Calculated properties

According to DFT-HSE06, Pt on Si's site in 3C-SiC [F-43m] (3C polytype, charge -1, spin 3/2, about Td symmetry, nucleus: C with 4 Si at 1.88 to 1.89 Å, 3.62 Å from the atom with the most spin, mean of 12 alike) has an A_iso(¹³C) of 0.80 MHz, an anisotropic ¹³C HFC A_aniso (A∥ = A_iso + 2A_aniso) of 0.19 MHz, a ∫(ρ↑ − ρ↓) dV over the atom's Voronoi cell of 0.007 electrons and a l = 1 component of the spin population in the atom's PAW sphere of 0.002 electrons. According to r²SCAN on HSE06 geometries, Be on C's site next to S on C's site in C [Fd-3m] (charge -1, spin 1/2, about Cs symmetry, nucleus: C with 3 C at 1.50 to 1.54 Å and 1 S at 1.78 Å, 1.78 Å from the atom with the most spin) (remark: in a test radical the isotropic part was over 25% off the all-electron value) has an A_iso(¹³C) of 158 MHz and an anisotropic ¹³C HFC A_aniso (A∥ = A_iso + 2A_aniso) of 8.92 MHz.